When orthorhombic magnesium germanium nitride is calculated with r²SCAN, the average Bader volume of Mg is 5.2 Å3, the average Bader volume of Ge is 8.8 Å3 and the average Bader volume of N is 16.4 Å3.
We ran r²SCAN on Fe3Ga2 (space group R-3m) and found that its average Bader volume of Fe is 12.1 Å3 and its average Bader volume of Ga is 13.5 Å3.
When Hf₈MoPt₂ (space group No. 12) is calculated with r²SCAN, the average Bader volume of Hf is 17.6 Å3, the average Bader volume of Mo is 27.9 Å3 and the average Bader volume of Pt is 28.9 Å3.
We ran r²SCAN on Ag₃Ca₃Mg (space group No. 12) and found that its average Bader volume of Ca is 16.7 Å3, its average Bader volume of Mg is 11.0 Å3 and its average Bader volume of Ag is 41.2 Å3.
We ran r²SCAN on YCoRu2C (space group P4/mmm) and found that its average Bader volume of Y is 12.9 Å3, its average Bader volume of Co is 12.2 Å3, its average Bader volume of Ru is 17.1 Å3 and its average Bader volume of C is 8.5 Å3.
When Sr2Al3O6F (space group P-1) is calculated with r²SCAN, the average Bader volume of Sr is 17.0 Å3, the average Bader volume of Al is 3.5 Å3, the average Bader volume of O is 17.6 Å3 and the average Bader volume of F is 14.7 Å3.
When AgEuSb (space group No. 194) is calculated with r2SCAN+rVV10, the average Bader volume of Eu is 21.2 Å3, the average Bader volume of Ag is 23.7 Å3 and the average Bader volume of Sb is 34.2 Å3.
We ran r²SCAN on IrNbRh₂ (space group No. 123) and found that its average Bader volume of Nb is 11.6 Å3, its average Bader volume of Rh is 14.8 Å3 and its average Bader volume of Ir is 17.1 Å3.
When hexagonal C40 titanium disilicide is calculated with r²SCAN, the average Bader volume of Ti is 9.7 Å3 and the average Bader volume of Si is 16.1 Å3.
When Li₂S₂Zn (space group No. 156) is calculated with r²SCAN, the average Bader volume of Li is 3.6 Å3, the average Bader volume of Zn is 13.3 Å3 and the average Bader volume of S is 31.1 Å3.
We ran r2SCAN+rVV10 on C₁₂H₁₇Cl₃N₂Pd (space group No. 2) and found that its average Bader volume of N is 9.6 Å3, its average Bader volume of H is 6.2 Å3, its average Bader volume of Pd is 18.4 Å3, its average Bader volume of C is 9.5 Å3 and its average Bader volume of Cl is 31.5 Å3.
When tetragonal inverse spinel zinc orthogermanate is calculated with r²SCAN, the average Bader volume of Zn is 9.6 Å3, the average Bader volume of Ge is 6.1 Å3 and the average Bader volume of O is 11.8 Å3.
When B₆Ba₈CaN₁₂ (space group No. 221) is calculated with r²SCAN, the average Bader volume of Ba is 25.3 Å3, the average Bader volume of Ca is 12.8 Å3, the average Bader volume of B is 4.0 Å3 and the average Bader volume of N is 21.4 Å3.
When Zr2Ir2BiAs (space group Pm) is calculated with r²SCAN, the average Bader volume of Zr is 14.5 Å3, the average Bader volume of Ir is 24.4 Å3, the average Bader volume of Bi is 25.4 Å3 and the average Bader volume of As is 21.4 Å3.
When Na2TlCeSe4 (space group P2/m) is calculated with r2SCAN+rVV10, the average Bader volume of Na is 9.6 Å3, the average Bader volume of Tl is 22.7 Å3, the average Bader volume of Ce is 20.3 Å3 and the average Bader volume of Se is 36.7 Å3.
We ran r²SCAN on Co2NiZn8 (space group Immm) and found that its average Bader volume of Co is 13.2 Å3, its average Bader volume of Ni is 13.2 Å3 and its average Bader volume of Zn is 13.1 Å3.
When H₂Mg₄NiO₆ (space group No. 164) is calculated with r2SCAN+U+rVV10, the average Bader volume of Mg is 4.4 Å3, the average Bader volume of Ni is 8.6 Å3, the average Bader volume of O is 13.7 Å3 and the average Bader volume of H is 2.2 Å3.
When ScNpO3 (space group Pnma) is calculated with r2SCAN+U, the average Bader volume of Sc is 8.1 Å3, the average Bader volume of Np is 18.3 Å3 and the average Bader volume of O is 12.9 Å3.
We ran r²SCAN on GeLiOsV (space group No. 216) and found that its average Bader volume of Li is 2.9 Å3, its average Bader volume of V is 10.8 Å3, its average Bader volume of Os is 22.4 Å3 and its average Bader volume of Ge is 16.2 Å3.
When InKSe₂ (space group No. 15) is calculated with r2SCAN+rVV10, the average Bader volume of K is 22.5 Å3, the average Bader volume of In is 20.6 Å3 and the average Bader volume of Se is 40.9 Å3.
We ran r²SCAN on Sc2AlGe (space group P21/m) and found that its average Bader volume of Sc is 12.7 Å3, its average Bader volume of Al is 23.5 Å3 and its average Bader volume of Ge is 31.1 Å3.
When PtCu2Zn (space group Pmmn) is calculated with r²SCAN, the average Bader volume of Pt is 18.6 Å3, the average Bader volume of Cu is 11.2 Å3 and the average Bader volume of Zn is 10.8 Å3.
When Cu₂GaLaNi (space group No. 44) is calculated with r²SCAN, the average Bader volume of La is 21.3 Å3, the average Bader volume of Ni is 16.2 Å3, the average Bader volume of Cu is 15.8 Å3 and the average Bader volume of Ga is 16.7 Å3.
We ran r²SCAN on RuTi₄ (space group No. 166) and found that its average Bader volume of Ti is 12.9 Å3 and its average Bader volume of Ru is 28.0 Å3.
We ran r2SCAN+U on sillenite Bi₁₂CoO₂₀ and found that its average Bader volume of Bi is 19.8 Å3, its average Bader volume of Co is 8.7 Å3 and its average Bader volume of O is 14.1 Å3.
We ran r2SCAN+rVV10 on C28H30O2S2 (space group P-1) and found that its average Bader volume of C is 9.2 Å3, its average Bader volume of H is 7.2 Å3, its average Bader volume of O is 17.3 Å3 and its average Bader volume of S is 25.9 Å3.
When LaYAu3 (space group Cmcm) is calculated with r²SCAN, the average Bader volume of La is 22.1 Å3, the average Bader volume of Y is 15.8 Å3 and the average Bader volume of Au is 27.9 Å3.
When AlCoMg₃₀O₃₂ (space group No. 123) is calculated with r2SCAN+U, the average Bader volume of Mg is 4.4 Å3, the average Bader volume of Co is 10.9 Å3, the average Bader volume of Al is 3.3 Å3 and the average Bader volume of O is 13.9 Å3.
When ZrNi15Si4 (space group P4/mmm) is calculated with r²SCAN, the average Bader volume of Zr is 11.6 Å3, the average Bader volume of Ni is 10.8 Å3 and the average Bader volume of Si is 10.9 Å3.
We ran r²SCAN on MgRh2In2 (space group P4/mbm) and found that its average Bader volume of Mg is 7.2 Å3, its average Bader volume of Rh is 22.4 Å3 and its average Bader volume of In is 18.6 Å3.
When Ag₂GaZn₈ (space group No. 12) is calculated with r²SCAN, the average Bader volume of Ag is 17.8 Å3, the average Bader volume of Zn is 14.2 Å3 and the average Bader volume of Ga is 16.7 Å3.
When CoPRu (space group No. 129) is calculated with r²SCAN, the average Bader volume of Co is 9.1 Å3, the average Bader volume of Ru is 14.2 Å3 and the average Bader volume of P is 12.2 Å3.